Compound  Symmetry  Case  Functional  Remark  Result
ZnIn2SnO6 (11-20) surface  R3  O termination above O, O and ZnIn2Sn, from the bulk band edges  r2SCAN  -  conduction band minimum below the vacuum level 5.85 eV
ZnZrNb2O8  P2  Al on Zr's site  r²SCAN with HSE06 band edges  further charges may be stable  no. of unpaired e⁻ (charge +1) 0.00; no. of unpaired e⁻ (charge 0) 1; no. of unpaired e⁻ (charge -1) 0.00
CuPt2S4  P2/m  Br on S's site, site 2m at 0.25 0 0.76  r²SCAN with HSE06 band edges  -  (+/0) CTL above the VBM 0.87 eV; (+/0) CTL below the CBM 0.03 eV
Sc0.5Y0.5B12  Fm-3m  statistically disordered mixed crystal  r2SCAN  -  V/N 7.9 A^3/atom
C26H22Ag2F14O4S2  P-1  -  r²SCAN+rVV10  -  vertical distance between the top and bottom atoms of a layer 13.64 Å; centre-to-centre layer separation in the crystal 13.02 Å; d_min (interlayer, atom to atom) 2.36 Å
BaxPb1−xTiO3 (x = 0.619)  P4mm  statistically disordered mixed crystal  r2SCAN  -  formation energy -3.07 eV/atom
Ba5Sb3 (0001) surface  P63/mcm  half a layer of Ba termination above Ba3Sb3  r²SCAN+rVV10  -  calculated E_g,surf 0.00 eV
Mg2(BO3)F  Pnma  O vacancy, site 4c at 0.03 0.25 0.86  r²SCAN with HSE06 band edges  further charges may be stable  emission FWHM at 300 K for hole capture in charge state 0 0.96 eV
ordered In0.25Ga1.75O3 (110) surface  P-1  3 O termination above InGa3O5  r2SCAN  -  azimuthally averaged tensile surface stress 2.4 N/m
ordered InAs0.5P0.5  I-42d  V_As, under the most favorable growth conditions for the defect  r²SCAN+rVV10 with HSE06 band edges  further charges may be stable  formation energy ΔE_f with the Fermi level at the center of the bandgap 1.89 eV
K2Au2SnS4  P-1  H_i  r²SCAN+rVV10 with HSE06 band edges  further charges may be stable  (+/−) CTL above the VBM 1.73 eV; (+/−) CTL below the CBM 0.94 eV
Ca3Mn2O6 (103) surface  I4/mmm  Ca termination above 2 O  r²SCAN+U  -  empty surface state depth below E_C 0.52 eV; azimuthally averaged tensile surface stress 0.0 N/m
alpha-Sr2Cu(BO3)2 (001) surface  -  half a layer of Cu termination above O  r2SCAN  -  on-site magnetic moment μ of the outermost Cu atoms 0.00 Bohr magnetons
ordered CaGe0.5Si0.5N2  I-4  V_Ge, in equilibrium with the competing phases the host would decompose into  r²SCAN with HSE06 band edges  further charges may be stable  charge-state +4 formation energy (E_F at the VB maximum) 0.87 eV; charge-state +3 formation energy (E_F at the VB maximum) 2.13 eV; charge-state +2 formation energy (E_F at the VB maximum) 2.67 eV; charge-state +1 formation energy (E_F at the VB maximum) 4.87 eV; charge-state 0 formation energy (E_F at the VB maximum) 7.20 eV; charge-state -1 formation energy (E_F at the VB maximum) 8.73 eV
β-K2CO3  C2/c  Ca on K's site, site 4a at 0 0 0  r²SCAN with HSE06 band edges  further charges may be stable  no. of unpaired e⁻ (charge +1) 0.00; no. of unpaired e⁻ (charge 0) 1
Y2Te3  R-3m  F on Te's site, site 6c at 0 0 0.22  r²SCAN+rVV10 with HSE06 band edges  further charges may be stable  (+/0) CTL above the VBM 1.48 eV; (+/0) CTL below the CBM 0.04 eV
GdNbO4 (001) surface  I41/a  2 O termination above GdNb  r2SCAN  -  energy of occupied surface states above the valence band maximum 0.21 eV; azimuthally averaged tensile surface stress 1.6 N/m
langasite-type Ca3Al3NbSi2O14  -  V_Nb  r²SCAN with HSE06 band edges  -  (4−/5−) CTL above the VBM 3.82 eV; (4−/5−) CTL below the CBM 1.78 eV
trigonal YOF  -  Ru_i  HSE06  -  ZPL energy for hole capture by the +1 charge state 3.99 eV; Franck–Condon shift for hole capture at charge +1 1.53 eV; mean phonon energy ħω for hole capture at q = +1 55 meV; Huang–Rhys factor (lower bound) for hole capture in the +1 charge state 27.8; classical energy barrier for hole capture by multiphonon emission at charge +1 0.99 eV; PL peak position for radiative hole capture by the +1 charge state 2.46 eV
ZrCrP (100) surface  Pnma  Zr termination above Cr  r2SCAN  -  azimuthally averaged tensile surface stress 1.4 N/m
BaSrSiO4  Pnma  statistically disordered mixed crystal  r2SCAN  The cell didn't keep the structure that is given, since the atoms of one kind of site moved 0.28 Å together, so its values are those of a distorted form  formation energy -3.26 eV/atom
β-Si3N4  -  nearest-neighbor P_Si–P_Si pair  HSE06  some electrons of P_Si–P_Si(-4) may be the host's own; P_Si–P_Si(-4) may not be converged; some electrons of P_Si(-3) may be the host's own  binding energy for (P_Si–P_Si)⁴⁻ from P_Si³⁻ + P_Si⁻ (> 0 is attractive) -0.39 eV
Ca5Ga2Sb6  Pbam  Sn_Sb, lattice site 4h, frac. coords 0.02 0.4 0.5, in the growth limit where the defect forms most readily  r²SCAN+rVV10 with HSE06 band edges  -  charge-state -1 formation energy (E_F at the VB maximum) 0.48 eV
Nb2Ir2GaSb  I-42d  C on Sb's site, in the growth that favours it most  r²SCAN with HSE06 band edges  -  charge-state +1 formation energy (E_F at the VB maximum) 5.83 eV; charge-state 0 formation energy (E_F at the VB maximum) 5.75 eV; charge-state -1 formation energy (E_F at the VB maximum) 5.76 eV